{"formula": "AgFeSb", "sg": "P4/nmm", "xc": "PBEsol+SOC", "DOS within ~0.2 eV of E_F [states/eV per atom]": 0.569, "largest local spin magnetic moment μ_spin [μ_B]": 2.540, "largest single-atom μ_orb (magnitude) [μ_B]": 0.098}
{"formula": "ZrSi2", "sg": "P6_422", "case": "lattice fixed to that of TaSi2", "xc": "rSCAN", "DOS within ~0.2 eV of E_F [states/eV per atom]": 0.398}
{"formula": "Ti4GeC2P", "sg": "P-6m2", "xc": "DFT (PBEsol)", "remark": "doubtful: the average over energy may be far from the value at the Fermi level itself, and can even change the other way", "DOS within ~0.2 eV of E_F [states/eV per atom]": 0.382}
{"formula": "ZrGeSb", "sg": "P4/nmm", "case": "uniaxial strain ∥ [001]: +1%", "xc": "DFT (PBEsol)", "DOS within ~0.2 eV of E_F [states/eV per atom]": 0.332, "strain-induced change in total energy [meV per atom]": 1.264, "uniaxial stress (+ tensile, − compressive) [GPa]": 1.861}
{"formula": "Rh4CuAl5", "sg": "P-6m2", "case": "lattice fixed to that of Ag4CuAl5", "xc": "DFT (PBEsol)", "DOS within ~0.2 eV of E_F [states/eV per atom]": 0.649}
{"formula": "cubic ZrAl3", "case": "6 GPa", "xc": "r2SCAN+SOC", "DOS within ~0.2 eV of E_F [states/eV per atom]": 0.416, "average Fermi velocity [10⁵ m/s]": 7.580}
{"formula": "Ca3ZnAl3Ga2", "sg": "P-62m", "xc": "r2SCAN meta-GGA", "DOS within ~0.2 eV of E_F [states/eV per atom]": 0.364}
{"formula": "B3AlAsSb3", "sg": "P3m1", "xc": "r2SCAN+SOC", "DOS within ~0.2 eV of E_F [states/eV per atom]": 0.143}
{"formula": "MnRh2Al3", "sg": "P4/mmm", "case": "+1.5% (001) biaxial strain, out-of-plane dimension fixed", "xc": "PBEsol+SOC", "DOS within ~0.2 eV of E_F [states/eV per atom]": 0.371, "largest local spin magnetic moment μ_spin [μ_B]": 2.382, "largest single-atom μ_orb (magnitude) [μ_B]": 0.036}
{"formula": "HfNbV2C4", "sg": "Pmm2", "xc": "r2SCAN+SOC", "DOS within ~0.2 eV of E_F [states/eV per atom]": 0.409}
{"formula": "Co4Ga3Ge", "sg": "P4/mmm", "case": "-0.5% uniaxial strain along [110]", "xc": "r2SCAN meta-GGA", "DOS within ~0.2 eV of E_F [states/eV per atom]": 0.388, "spin polarization near E_F [%]": 27.80, "largest local spin magnetic moment μ_spin [μ_B]": 0.776, "strain-induced change in total energy [meV per atom]": 0.175, "uniaxial stress (+ tensile, − compressive) [GPa]": -1.032}
{"formula": "Ta4AlW5", "sg": "P4/mmm", "case": "(001) biaxial strain, ε = +1%", "xc": "DFT (PBEsol)", "DOS within ~0.2 eV of E_F [states/eV per atom]": 0.692, "strain-induced change in total energy [meV per atom]": 3.642, "mean in-plane stress σ_∥ (positive = tensile) [GPa]": 4.040}
{"formula": "Sc2RuPd", "sg": "P4/mmm", "xc": "DFT (PBEsol)", "remark": "doubtful", "DOS within ~0.2 eV of E_F [states/eV per atom]": 0.307}
{"formula": "Gd2N", "sg": "R-3m", "xc": "PBEsol+U", "DOS within ~0.2 eV of E_F [states/eV per atom]": 0.578, "average Fermi velocity [10⁵ m/s]": 3.888, "spin polarization near E_F [%]": -6.20, "largest local spin magnetic moment μ_spin [μ_B]": 7.036}
{"formula": "Si4C3Ge", "sg": "P-43m", "case": "(001) biaxial strain, ε = -3%", "xc": "r2SCAN+D3(BJ)", "remark": "doubtful: the k-mesh, or the interpolation on it, may be too coarse", "DOS within ~0.2 eV of E_F [states/eV per atom]": 0.129}
{"formula": "Zr2PtPdAl2", "sg": "P-6m2", "xc": "HISS+SOC", "DOS within ~0.2 eV of E_F [states/eV per atom]": 0.481}
{"formula": "Si3C", "sg": "R3m", "case": "2.5 GPa", "xc": "DFT (PBEsol)", "DOS within ~0.2 eV of E_F [states/eV per atom]": 0.229, "average Fermi velocity [10⁵ m/s]": 8.442, "intraband plasma frequency ω_p (isotropic average) [eV]": 5.753, "Drude plasma frequency for light polarized in the basal plane [eV]": 5.976, "Drude ħω_p (c-axis component) [eV]": 5.278, "direction-averaged ρλ [10⁻¹⁶ Ω m²]": 13.36}
{"formula": "RuRhP", "sg": "F-43m", "xc": "AM05", "DOS within ~0.2 eV of E_F [states/eV per atom]": 0.988, "average Fermi velocity [10⁵ m/s]": 4.640}
{"formula": "RhPt", "sg": "P4/mmm", "xc": "DFT-LDA", "DOS within ~0.2 eV of E_F [states/eV per atom]": 1.696, "intraband plasma frequency ω_p (isotropic average) [eV]": 9.378, "Drude plasma frequency for light polarized in the basal plane [eV]": 9.232, "Drude ħω_p (c-axis component) [eV]": 9.662, "direction-averaged ρλ [10⁻¹⁶ Ω m²]": 3.173, "basal-plane resistivity scaling figure of merit (ρ_0λ) [10⁻¹⁶ Ω m²]": 3.241}
{"formula": "SrRu2GeAs", "sg": "I4mm", "case": "(001) biaxial strain, ε = +2%", "xc": "DFT-LDA", "DOS within ~0.2 eV of E_F [states/eV per atom]": 0.462, "strain-induced change in total energy [meV per atom]": 11.06, "mean in-plane stress σ_∥ (positive = tensile) [GPa]": 4.875}
{"formula": "TiMo7", "sg": "P4/mmm", "xc": "DFT (PBEsol)", "DOS within ~0.2 eV of E_F [states/eV per atom]": 0.496}
{"formula": "BaSrZnGe", "sg": "Amm2", "case": "lattice fixed to that of BaSrSnGe", "xc": "HSE06 hybrid DFT", "DOS within ~0.2 eV of E_F [states/eV per atom]": 0.559, "average Fermi velocity [10⁵ m/s]": 2.485}
{"formula": "Cd4BiTeSBr", "sg": "I-4m2", "case": "on the lattice of Ca4BiTeSBr", "xc": "rVV10", "DOS within ~0.2 eV of E_F [states/eV per atom]": 0.451}
{"formula": "VMoS4", "sg": "Pm", "case": "lattice fixed to that of ZrMoS4", "xc": "HISS+SOC", "DOS within ~0.2 eV of E_F [states/eV per atom]": 0.196}
{"formula": "Hf2Si", "sg": "P6_3/mmc", "xc": "DFT (PBEsol)", "DOS within ~0.2 eV of E_F [states/eV per atom]": 0.446, "intraband plasma frequency ω_p (isotropic average) [eV]": 2.624, "Drude plasma frequency for light polarized in the basal plane [eV]": 2.166, "direction-averaged ρλ [10⁻¹⁶ Ω m²]": 30.73, "basal-plane resistivity scaling figure of merit (ρ_0λ) [10⁻¹⁶ Ω m²]": 42.88, "ρ_0λ along c [10⁻¹⁶ Ω m²]": 19.61}
{"formula": "NbGeAs", "sg": "I4mm", "xc": "optB88-vdW", "DOS within ~0.2 eV of E_F [states/eV per atom]": 0.482, "average Fermi velocity [10⁵ m/s]": 5.940}
{"formula": "AuAsS", "sg": "Cm", "xc": "MS2", "remark": "doubtful", "DOS within ~0.2 eV of E_F [states/eV per atom]": 0.401}
{"formula": "Mn2Ge", "sg": "P63/mmc", "case": "+4.5% shear strain between [0001] and [11-20]", "xc": "HISS", "DOS within ~0.2 eV of E_F [states/eV per atom]": 0.458, "spin polarization near E_F [%]": -39.24, "largest local spin magnetic moment μ_spin [μ_B]": 4.500}
{"formula": "ordered In0.75Ga0.25P0.5Sb0.5", "sg": "R3m", "xc": "AM05", "DOS within ~0.2 eV of E_F [states/eV per atom]": 0.036}
{"formula": "RhAl2", "sg": "Cmcm", "xc": "DFT (PBEsol)", "DOS within ~0.2 eV of E_F [states/eV per atom]": 0.271, "intraband plasma frequency ω_p (isotropic average) [eV]": 5.134, "direction-averaged ρλ [10⁻¹⁶ Ω m²]": 14.65}
{"formula": "WPt3In2", "sg": "P4/mmm", "xc": "AM05", "DOS within ~0.2 eV of E_F [states/eV per atom]": 0.564}
{"formula": "NiB", "sg": "Pnma", "xc": "HISS", "DOS within ~0.2 eV of E_F [states/eV per atom]": 0.234}